First-principles data

ωB97X-D3(BJ) predicts that gaseous HfCp(OMe)3⁻ (doublet, anion of: (cyclopentadienyl)trimethoxohafnium) (remark: the ion is at best metastable) has a Hirshfeld α − β electron population on each methoxo ligand of 0.04.